DFT results

adsorbate-free W(110), surface W atom (bonded to 10 W, and to Ge of the adsorbate; 0.1 Å above the adsorbate-free surface's top heavy atom) beside reacted GeH4 (split into GeH (on W) and 3 × H (on W)), surface concentration Γ = 0.88 nm⁻² by r2SCAN ΔSCF on r2SCAN+rVV10 geometries (remark: its lab check passed, but had no case like this; other products may be lower) => W 4f7/2 binding energy (referenced to the Fermi level, calibrated to one measured line) 31.22 eV, W 4f7/2 relative binding energy (substrate line set to zero) -0.17 eV, initial-state component of the W 4f7/2 binding energy shift with respect to the substrate line 0.03 eV, screening component of the substrate-referenced tungsten 4f7/2 binding-energy shift -0.20 eV